First-principles data

r²SCAN+rVV10 gives amorphous Hf56Zr36Sr8 oxynitride with 45% N (remark: a learned potential made the glass) a mass density ρm of 7.944 g/cm^3, a Young modulus of 145.699 GPa, a ⟨CN_cation⟩ of 5.920, a mean bond distance of 2.184 Å and an E_form of -2.729 eV per atom. r²SCAN+rVV10 gives amorphous Si89P11 oxide (remark: a learned potential made the glass; this method failed its lab check; its conductivities tend to be low) a thermal conductivity at 600 K from Allen-Feldman theory of 1.13 W/m·K. r²SCAN+rVV10 gives Si0.65B0.25Mg0.1O0.56N0.81 glass (remark: a learned potential made the glass) a mass density ρm of 2.618 g/cm^3, a Young modulus of 152.425 GPa, a ⟨CN_cation⟩ of 3.779, a mean bond distance of 1.695 Å and an E_form of -1.713 eV per atom. r²SCAN+rVV10 gives Si glass (ρ = 2.262 g/cm³) (remark: a learned potential made the glass) a pressure P of -0.8 GPa.